Computed values

monoclinic O2Zr in P2_1/c, Ge–Ca complex (GeZr–CaZr), charge -2, atom: Ge with 6 O at 1.82 to 2.08 Å, part of the defect by HSE06 ΔSCF on r²SCAN geometries (remark: such values missed their lab check) => core-level Ge 2p binding-energy shift (relative to Ge on Zr's site at charge 0) -0.46 eV